According to r2SCAN, the (010) surface of CsTa3MoSi8N16 (Pmm2) has an E_surf of 0.2 J m⁻².
According to r2SCAN, tetragonal Li2SiN2 (I-42d) has a theoretical density of 2.53 g/cc, an E_compound − E_competing phases of -52 meV/atom and a cohesive energy of the solid of 4.60 eV atom⁻¹.
According to r2SCAN+rVV10, tetragonal LiGaS2 (P-4m2) has a magnetic moment per atom of 0.0 μB per atom.
At the r2SCAN level, the (10-10) surface of Sc4Cu7Be (P-3m1) shows an E_surf of 1.5 J m⁻².
According to r2SCAN, monoclinic Zr2GeO6 (P2/c) has a formation energy of -3.1 eV atom⁻¹.
At the r2SCAN+rVV10 level, trigonal ordered Na0.5Li0.5NbTe2 (P-3m1) shows a theoretical density of 6.32 g/cc, an E_compound − E_competing phases of 14 meV/atom and a cohesive energy of the solid of 4.04 eV atom⁻¹.
According to HSE06, trigonal In3W4Se11 (P3) has a theoretical Eg^dir of 0.69 eV and a bandgap calculated with spin–orbit coupling (SOC) of 0.41 eV.
At the r2SCAN+rVV10 level, clinoenstatite-type MgGeO3 shows a conduction-band density of states effective mass of 0.38 m_0, a m*_DOS,h of 3.11 m_0, a closest approach in energy of the next band to the lowest conduction band in the vicinity of the CBM of 2.10 eV, a m*e along the lightest axis of 0.37 m_0, a m*e along the heaviest axis of 0.40 m_0 and a splitting between the spin-up and spin-down conduction band minima of 0.00 eV.
According to r2SCAN, against HSE06's band edges, O vacancy in Ac2TiO5 (P21/c) has an acceptor ionisation energy (EA − EV) of 4.86 eV.
At the r2SCAN level, orthorhombic Tl2Si2Se5(1 1 0) surface (Cmcm) shows a valence band maximum below the vacuum level of 4.7 eV.
According to r2SCAN+rVV10, AlGe2AsO8 (C2/c) has an average volume per atom of 9 Å³/atom.
At the r2SCAN level, orthorhombic CaRh2O4(3 0 2) surface (Pnma) shows an E_surf of 1.9 J m⁻².
According to r2SCAN+rVV10, orthorhombic Li7Be4Mo9Si14N36 (Amm2) has a theoretical density of 4.61 g/cc, an E_compound − E_competing phases of 2 meV/atom, a cohesive energy of the solid of 5.77 eV atom⁻¹ and a density of states at the Fermi level of 0.05 per eV per atom.
At the r2SCAN level, triclinic NaSr3SiS3 (P-1) shows a theoretical VBM–CBM gap of 1.8 eV.
According to r2SCAN+U, monoclinic NaNd2FeO6 (P2_1/c) has a formation energy of -2.6 eV atom⁻¹.
At the r2SCAN level, rhombohedral BaSn(BO3)2 (R-3) shows a formation energy of -2.6 eV atom⁻¹.